DFT results

With mBJ, we obtain for Zn6Te5S (P31m, no. 157) a theoretical smallest direct gap of 2.244 eV.
With PBEsol, we obtain for RbFeF4 (P4/mmm) (+2% biaxial strain in the (001) plane) an E_strain of 5.538 meV/atom and a ⟨σ∥⟩ (tension positive) of 2.625 GPa.